Task: estimate the rev-vdW-DF2 result for the reaction Ru(cyclo[C(CH2CH2)CHCHCHCHCH])(CH2CHCHCH2)* → Ru(CH2CHCHCH2)* + cyclo[C(CH2CH2)CHCHCHCHCH]* on Ru(10-15) (remark: this method missed its lab check; a bond is so stretched that an adsorbate may be little more than its pieces; the barrier may be too low, as DFT didn't follow the whole path).
Answer: ETS − EIS, with the adsorbed reactant as initial state 0.23 eV

Task: estimate the RPBE//rev-vdW-DF2 result for the BHOH* fragmentation step giving BH* + OH* on an Mo(111) slab.
Answer: ETS − EIS, with the adsorbed reactant as initial state 0.57 eV